HSE06 on r2SCAN geometries run on chlorine-doped c-SrTiO3 (Pm-3m) (Cl on 4.17% of O sites, 2.1×10²¹ Cl atoms per cm³), periodic charge-neutral doping, pristine r2SCAN lattice constants, SOC not included (remark: not checked against measurements) finished: computed host bandgap before doping = 3.307 eV